DFT results

TlIn3Br4 (Pmm2) by a fit to the RPA's screening (on r2SCAN's bands) => inverse screening length 1.13 Å⁻¹
Nb2O5 (I41/amd) by DFT-r2SCAN => ΔEf -2.87 eV/atom [observed: Nb2O5 (phase not stated): formation enthalpy -1900.8 kJ/mol (298 K)]